Computed values

r²SCAN linear response, Monte Carlo run on AlCrO3 (R-3), transition: Néel finished: AFM transition temperature T_N from linear-response J_ij = 207 K